- B1 strontium sulfide: GGA-PBE (remark: without LO-TO splitting) top zone-centre optical mode 173 cm^-1; vs lab value: zone-centre TO phonon 194 cm⁻¹ (NaCl type)